Computed values

r2SCAN meta-GGA run on Ta3W2Mo3 (space group Imm2) finished: longest W bond length in the first coordination shell = 3.205 Å
r2SCAN meta-GGA run on C₂CuN₂Se₂ (space group C2/m, #12) finished: N(E) within ~0.4 eV of EF = 0.213 states/eV per atom, spin polarization around the Fermi energy = -10.58 %, largest atomic spin magnetic moment = 0.264 μ_B
HSE12s run on Rh7Ni5 (space group Pmm2) finished: computed energy gap = 0.0 eV
DFT-LDA run on FeV₂InN (space group P4/mmm, #123), lattice fixed to that of FeCo₂InN finished: net magnetic moment μ = 0.3 Bohr magnetons per atom
DFT (PBEsol) run on CoB₄O₇ (cobalt tetraborate) (space group Cmcm, #63), moments aligned ferromagnetically finished: largest atomic spin magnetic moment = 2.483 μ_B
rSCAN run on CrGaB₂O₆ (space group R3̄, #148) finished: largest atomic spin magnetic moment = 2.739 μ_B
HSE06 hybrid DFT run on As₂Sb₂Te₃ (space group R3̄m, #166) (remark: doubtful: it includes the strain energy of another functional's geometry) finished: formation energy per atom = 0.0 eV per atom
TPSS run on InAl₂P₂As (space group P3m1, #156) finished: electron band mass = 0.38 mₑ
HSE06 hybrid DFT run on V5ReRu4 (space group P4/mmm) finished: atomic volume = 13 Å3/atom
rev-vdW-DF2 run on TaAg₃ (space group Pm3̄m, #221) finished: N(E) within ~0.2 eV of EF = 1.846 states/eV per atom, average vF = 2.170 10⁵ m/s
r2SCAN+D3(BJ) run on C26H16O2 (space group P21/c), +3% biaxial strain in the (010) plane, other dimensions held finished: electron band mass = 1.97 mₑ
DFT (PBEsol) run on BaTa₃O₈ (space group C2/m, #12) finished: formation energy per atom = -2.8 eV per atom
LAK run on Ba₂SnO₂Te₂ (space group P2₁/m, #11) finished: computed minimum direct energy gap = 1.638 eV
DFT (PBEsol) run on CSi₅ (space group P3̄m1, #164) finished: atomic volume = 18 Å3/atom
r2SCAN+rVV10 run on PdSe₅SF₂ (space group P1, #1) finished: formation energy per atom = -0.5 eV per atom
rev-vdW-DF2 run on Ge₃Si₆C₅ (space group R3m, #160), P = 3 GPa finished: N(E) within ~0.4 eV of EF = 0.258 states/eV per atom